r2SCAN meta-GGA gives Pt9AgSn2 (P4/mmm) a colour CIELAB (L*) of 85, a colour CIELAB (a*) of -2, a colour CIELAB (b*) of 7 and a colour CIELAB (C*) of 7.